CsLaFeI7 [R3m]
functional: PBE
V/N: 50.1 Å³ per atom

GdRh₂Zn [Fm3̄m]
functional: r2SCAN
magnetic moment: 1.78 μ_B/atom